Calculated properties

With rev-vdW-DF2, we obtain for the band of the bend of OH bonded to Si (mixed with the Si-O stretch of OH bonded to Si; motion of the slab's own bonds; the 2nd highest in wavenumber of 3 such; one mode per cell) at the reacting site after the step Hf-O-H* + ZnEt2 → Hf-O-ZnEt* + C2H6 (earlier: HfCl4 binds at O-H and loses Cl as HCl, then H2O replaces the grafted group's Cl with OH, releasing HCl (three times)) on alpha-cristobalite SiO2 (101) surface carrying 4.9 × 10¹⁴ single silanols/cm² (1.6 nm² cell) (remark: such values missed their lab check in r2SCAN+rVV10; the product may have lower forms) a harmonic vibrational frequency of 1006 cm⁻¹.
With HSE06 at r²SCAN's lattice, we obtain for the Si–Zn complex (Si(Ga)–Zn(Ga)) in CuAu-I ordered InGaAs2 (In and Ga in alternate (001) planes (the real alloy is mostly random), charge 0, Cs symmetry, local vibrational mode: the 2nd highest of 3, mainly a stretch of As-Si) a harmonic frequency calculated in the 64-atom host supercell with one k-point of 351 cm⁻¹.
Calculations on the Si–O complex (Si(In)–O(i)) in cubic In2O3 (charge +1, C1 symmetry, local vibrational mode: the 5th highest of 5 found about its light atoms) with r²SCAN (remark: its lab check passed, but had no case like this; may lie within the host's longitudinal optical band) yield a harmonic frequency of 640 cm⁻¹, a harmonic vibrational frequency with silicon-30 substituted for the defect's silicon-28 atom of 639 cm⁻¹ and a ¹⁸O-labelled mode wavenumber in the harmonic approximation (label replacing the ¹⁶O of the defect) of 637 cm⁻¹.
With rev-vdW-DF2, we obtain for the band of the umbrella of CH3 bonded to C (2 modes per cell) at the reacting site after the step Si-H* + Hf(MeCp)2Me(OMe) → Si-Hf(MeCp)2(OMe)* + CH4 on H-terminated Si(100)-(2×1) (one H per dimer atom) (1.2 nm² cell) (remark: the product may have lower forms) an intensity-weighted harmonic frequency ΣI_iω_i/ΣI_i of 1363 cm⁻¹.
With HSE06-D3(BJ), we obtain for the band of the Si-O stretch of OH bonded to Si (3 modes per cell) at the reacting site before the step O-H* + HfCl4 → O-HfCl3* + HCl on β-Si3N4(0001) with OH and NH coverages of 6.0 and 6.0 nm⁻² (1.5 nm² cell) (remark: such values missed their lab check in r2SCAN+rVV10) an intensity-weighted harmonic frequency ΣI_iω_i/ΣI_i of 920 cm⁻¹.
Calculations on S on C's site next to interstitial N in 4H-SiC (space group P63mc) (4H polytype, charge -1, Cs symmetry, local vibrational mode: the only one) with r²SCAN yield a harmonic frequency of 1033 cm⁻¹ and a harmonic vibrational frequency with the defect's ¹⁴N replaced by ¹⁵N of 1015 cm⁻¹.
Calculations on the band of the symmetric W-F stretch of F bonded to W (one mode per cell) at the reacting site before the step WF4* → WF3* + F* (earlier: WF6 dissociates at its bond to F, then the fragment gives F to the face) on bare Ru(0001) (1.0 nm² cell) with GGA-PBEsol (remark: such values missed their lab check in r2SCAN+rVV10) yield a harmonic vibrational frequency of 686 cm⁻¹.
Calculations on the band of the bend of OH bonded to two Al (mixed with the bend of OH bonded to two Al and Hf; the highest in wavenumber of 3 such; one mode per cell) at the reacting site before the step O-H* + (O)2HfCl2* → (O)3HfCl* + HCl (earlier: HfCl4 binds at O-H and loses Cl as HCl, then the grafted group loses Cl as HCl to another O-H) on hydroxylated α-Al2O3(0001) with a bridging OH density of 15.3 nm⁻² (1.4 nm² cell) with GGA-PBEsol (remark: such values missed their lab check in r2SCAN+rVV10) yield a harmonic vibrational frequency of 1039 cm⁻¹.